DFT results

Formula; System; Theory; Remark; ¹¹B Fermi contact term A_iso [MHz]; Dipolar hyperfine coupling T of ¹¹B (A∥ = a_iso + 2T) [MHz]
hexagonal BN; missing B atom, at the measured lattice, charge 0, spin 1/2, about C2v symmetry, nucleus: B with 3 N at 1.41 to 1.45 Å, 1.41 Å from the atom with the most spin, mean of 2 alike; r²SCAN on HSE06 geometries; "may be spin-contaminated; in a test radical the isotropic part was over 25% off the all-electron value"; -18.1; 6.28